- aqueous [Ni(C2H4NO2)(OH)(H2O)3], octahedral, triplet, ligand bound by 1 amine N and 1 carboxyl O; ligand, in any protonation state: glycinate: B3LYP-D4/C-PCM with no outer waters bond length from Ni to the ligand's carboxyl O 2.056 Å, bond length from Ni to the ligand's amine N 2.085 Å, bond length from Ni to hydroxide 2.011 Å, shortest bond length from Ni to water 2.144 Å, longest bond length from Ni to water 2.218 Å
- CH3C(CH2)(CH3)NH2 adsorbed on Mo/N-terminated β-Mo2N(001): r2SCAN+rVV10//rev-vdW-DF2 (remark: the same calculation in rev-vdW-DF2 missed its lab check) formation energy (against CH4(g), NH3(g) and H2(g)) 1.44 eV